DFT results

Q: What does HISS give for orthorhombic CuRuZr4 (space group No. 65) ((100) plane strained biaxially by -0.5%)?
A: The density of states within about 0.2 eV of the Fermi level is 0.488 states/eV per atom, the energy relative to the unstrained cell is 0.677 meV/atom and the mean in-plane stress, positive in tension is -1.117 GPa.

Q: What does rSCAN give for tetragonal BaK2S2 (space group No. 139)?
A: The hole mass (harmonic mean over directions) is 6.687 m_e.